Computed values

crystal, space group, case, functional, remark, result, expt.
orthorhombic ordered Ta0.5Nb0.5As0.25P0.75, Pmm2, -, PET-MAD-S 1.6 (machine-learned potential), -, G_H 100.0 GPa; aggregate Young's modulus Y (VRH) 250.5 GPa; Poisson's ratio (Voigt–Reuss–Hill average) 0.253, -
Sc3In2N5, Immm, "neutral In-on-Sc antisite (site 2 of 2), 30-atom cell, from the pure elements", SevenNet-l3i5 (machine-learned potential), -, ΔE_f 4.74 eV, -
tetragonal ordered In0.6Ga0.4P, I-4m2, "(100)-oriented surface, d_slab = 6.1 Å", r2SCAN, -, E_vac − E_CBM 4.66 eV, -
monoclinic VHfS4, P2/m, -, LDA, -, magnetic moment per atom 0.15 μB/atom, -
monoclinic ReMo3S8, Pm, "two-dimensional (2D) nanosheet, 1 layer thick", PBE+D3(BJ), -, vacuum work function 4.25 eV, -
monoclinic ordered In0.75Ga0.25Se, Cm, "two-dimensional (2D) nanosheet, 2 ML", PBEsol+D3(BJ), doubtful, IP 5.72 eV, -
monoclinic In3NPAs, Cm, "(010)-oriented surface, d_slab = 6.1 Å", r2SCAN, -, E_surf 0.75 J/m^2, -
hexagonal La2O2S, -, "neutral interstitial O, 30-atom supercell", PBEsol, -, theoretical max. energy gap near E_F 2.515 eV; theoretical energy separation between the highest filled and lowest empty states 2.515 eV, -
Hf2ZrSnO8, I-42m, -, PBE+D3(BJ), -, effective mass of electrons 0.86 mₑ, -
tetragonal ordered Cs0.5Rb0.5Ti2CP, I4mm, -, PBE, -, mixing enthalpy with respect to P4mm RbTi2CP and P4mm CsTi2CP 3.523 meV/atom, -
anatase-type ZrO2, -, "(110)-oriented surface, d_slab = 7.0 Å", PBEsol, doubtful: it includes the strain energy of another functional's geometry, E_surf 1.72 J/m^2, "ZrO2 (monoclinic, P21/c): mean surface energy 2.9 J/m² (surface enthalpy, hydrated surface, averaged over facets, calorimetry on nanoparticles)"
monoclinic WZnO4, -, "(001)-oriented surface, d_slab = 12.3 Å", WC, -, E_vac − E_CBM 4.98 eV, -
Bi-I, -, "(11-20)-oriented surface, d_slab = 9.2 Å", PET-OMat-S (machine-learned potential), -, E_surf 0.33 J/m^2, Bi (phase not stated): mean surface energy 0.5 J/m² (513 K)
trigonal ordered Ge0.75Si0.25, P3m1, "Sb on the Ge site (site 6 of 9), substitution level 1/27", r2SCAN, -, length of lattice vector a 3.973 angstrom; lattice parameter c 19.66 angstrom; average distance from the dopant site to its 4 nearest neighbors 2.615 angstrom; per-atom volume change ΔV/V_0 1.685 %, -
trigonal Zn3SSeTe, P3m1, "neutral missing Zn atom (next to 3 Se and 1 Te), 24-atom supercell, +0.75% in-plane biaxial strain, (0001)-oriented in the ordered crystal's frame, pure-element reservoirs", MACE-MPA-0 (machine-learned potential), -, ΔE_f 2.12 eV, -
trigonal VSSe, P3m1, "two-dimensional (2D) nanosheet, 2 ML", LDA, -, density of electronic states g(E) within roughly 0.2 eV on either side of the Fermi level 0.750 states/eV per atom, -